copper at a Σ5 (001) twist grain boundary in face-centered cubic iridium, 1.35 solute atoms per nm²
functional: RPBE
remark: the same calculation in r2SCAN missed its lab check
segregation energy from its most stable site in bulk Ir (negative if bound) (most stable site): -0.30 eV